When BaB$_{2}$C$_{6}$ (space group Amm2, orthorhombic) is calculated with PW91 (remark: doubtful: it includes the strain energy of another functional's geometry), the formation energy is -0.27 eV/atom.